First-principles data

DFT-r2SCAN predicts that rubidium trimolybdate in C2/c has a static dielectric constant of 8.
DFT-r2SCAN gives TiAl10Ba3O20 in C2/m a rms displacement along one axis at 298 K (Ba) of 0.089 Å, a rms displacement along one axis at 298 K (Al) of 0.065 Å, a rms displacement along one axis at 298 K (Ti) of 0.065 Å and a rms displacement along one axis at 298 K (O) of 0.082 Å.
r²SCAN+SOC gives CB electrons in cubic strontium magnesium tungstate a Seebeck coefficient at 600 K (doping 1e+18 per cm³) of -780 μV/K, a Seebeck coefficient at 600 K (doping 1e+19 per cm³) of -582 μV/K, a Seebeck coefficient at 600 K (doping 1e+20 per cm³) of -384 μV/K and a Seebeck coefficient at 600 K (doping 1e+21 per cm³) of -187 μV/K.
r²SCAN+rVV10 and HSE06 gives MnP2S6 in C2 an elastic constant (C46) of -0.6 GPa.
HSE06+SOC gives CB electrons in GeRuS in Pmn2_1 a Seebeck coefficient at 900 K (doping 1e+18 per cm³) of -703 μV/K, a Seebeck coefficient at 900 K (doping 1e+19 per cm³) of -511 μV/K, a Seebeck coefficient at 900 K (doping 1e+20 per cm³) of -318 μV/K and a Seebeck coefficient at 900 K (doping 1e+21 per cm³) of -154 μV/K.
DFT-r2SCAN predicts that Rb2Se2O7 in C2/c has a mean phonon frequency (Rb) of 78 cm-1, a mean phonon frequency (Se) of 316 cm-1 and a mean phonon frequency (O) of 423 cm-1.
r²SCAN+SOC predicts that holes in rhombohedral CsGeBr3 in R3m has a Seebeck coefficient at 300 K (doping 1e+18 per cm³) of 244 μV/K, a Seebeck coefficient at 300 K (doping 1e+19 per cm³) of 89 μV/K and a Seebeck coefficient at 300 K (doping 1e+20 per cm³) of 28 μV/K.
r²SCAN+SOC gives KCuZrSe3 in Cmcm (remark: The undoped crystal's own electrons and holes change the coefficient by 10 μV/K or more up to 10¹⁹ per cm³ at 600 K and up to 10¹⁹ at 900 K, and the second set's often at heavier doping and lower temperature too. Those values hang on the gap, and on giving electrons and holes the same relaxation time. r2SCAN usually makes a gap too narrow. HSE06 gives these bands a gap of 0.96 eV) a undoped conductivity over relaxation time (300 K) of 0.00034 ×10¹⁸ per Ω m s, a undoped conductivity over relaxation time (600 K) of 0.10 ×10¹⁸ per Ω m s and a undoped conductivity over relaxation time (900 K) of 0.80 ×10¹⁸ per Ω m s.
r²SCAN+U and HSE06 gives WLuO4 in P2/c a highest polar longitudinal frequency of 828 cm-1.
DFT-r2SCAN predicts that zinc hexafluorostannate in R-3 has an isochoric specific heat at 298 K of 0.560 J/(g K).
DFT-r2SCAN predicts that Be2Si2AsP3 in C2 (at 300 K) has a lattice thermal conductivity (a) of 84 W/(m K), a lattice thermal conductivity (b) of 80 W/(m K) and a lattice thermal conductivity (c) of 85 W/(m K).
r²SCAN+rVV10 gives GeSiTe3 in P-31m (temperature: 600 K) a median speed (heat carriers along the worst direction) of 1.2 km/s and a median lifetime (heat carriers along the worst direction) of 18 ps.